Calculated properties

With r2SCAN+rVV10, we obtain for the reaction Si-N + HCl → Si-Cl + H-N of one molecule with one Si-N bond in hydrogenated amorphous silicon carbonitride (SiCN:H) with 39% H (modelled as Si36N22C28H54) (at one 1.77 Å bond picked as typical, with the attacked Si bonded to 1 N and 3 C, and the leaving N to 3 Si at angles of 113° and 119° to the bond, at the transition state) (remark: the glass is a bond-switching model; the highest of 2 saddles) a Bader charge on the attacked Si atom of 2.59 e, a q_Bader(leaving N) of -2.00 e, a Bader charge on the Cl atom of the molecule of -0.70 e and a Bader charge q(H) of the transferred atom of 0.47 e.